Simulation summary

Compound	Symmetry	Case	Functional	Remark	Result
OII-HfO2	-	Mo incorporated on the Hf sublattice, 1 in 8	r2SCAN meta-GGA	-	total magnetic moment per cell 2 μB; maximum local spin moment 1.217 μB
monoclinic Sc4ZrRh(110)	#12	12.6 Å film	BEEF-vdW	-	work function Φ 3.18 eV
tetragonal Hg2Zn2Se3Te	#115	neutral Se-on-Te antisite, 32-atom cell	HISS	doubtful	calculated widest band gap in the vicinity of the Fermi level 0.807 eV
cubic Sr2ScCuO6	#225	-	HSE06 hybrid DFT	doubtful: it includes the strain energy of another functional's geometry	ΔHf -2.00 eV/atom